Simulation summary

## Sn<sub>2</sub>CGe (No. 115)
PET-OMat-S (machine-learned potential) results
shear modulus (Hill average): 30.96 GPa
Young's modulus (Hill average): 80.26 GPa
elastic constant C11: 102.9 GPa
elastic constant C12: 47.74 GPa
elastic constant C13: 49.89 GPa
elastic constant C33: 90.62 GPa